CaMg4NbO6 (space group C2/m)
functional: WC
near-Fermi-level density of states (DOS, window half-width ≈ 0.4 eV): 0.438 states/eV per atom

Pd₉MoMg₂ (space group No. 123), zinc replacing magnesium, substitution level 1/8
functional: DFT-PBEsol
near-Fermi-level density of states (DOS, window half-width ≈ 0.4 eV): 0.781 states/eV per atom

RhIrTiMg (space group No. 216)
functional: SCAN+rVV10
near-Fermi-level density of states (DOS, window half-width ≈ 0.4 eV): 0.203 states/eV per atom

Zn₃Ni₄Fe (space group No. 123), silver replacing nickel (next to 4 Fe, 4 Ni and 4 Zn), 6.25% Ag-doped
functional: r2SCAN+rVV10
near-Fermi-level density of states (DOS, window half-width ≈ 0.4 eV): 0.471 states/eV per atom
spin polarization ratio near the Fermi energy: -32.55 %
total spin magnetic moment of the cell: 14.89 μB
highest spin moment of any atom: 3.098 μB

SnHgCu₂S₂Te₂ (space group No. 42)
functional: r2SCAN-L
near-Fermi-level density of states (DOS, window half-width ≈ 0.4 eV): 0.174 states/eV per atom

V2W4CN5 (space group P3m1), S substituting for N (site 5 of 5), 5% S
functional: DFT-HSE06
remark: doubtful: the cells may differ in a second way, such as a distortion that only some of them made, so their differences needn't come from the stated change
near-Fermi-level density of states (DOS, window half-width ≈ 0.4 eV): 0.159 states/eV per atom

PtIr₃Sr₄Si₄ (space group No. 121)
functional: DFT-r2SCAN
near-Fermi-level density of states (DOS, window half-width ≈ 0.4 eV): 0.398 states/eV per atom
alloy formation enthalpy from the P4/nmm parent compounds SrIrSi and SrPtSi: -8.488 meV atom⁻¹

Ga4NP2As (space group P3m1)
functional: vdW-DF-C09
near-Fermi-level density of states (DOS, window half-width ≈ 0.4 eV): 0.061 states/eV per atom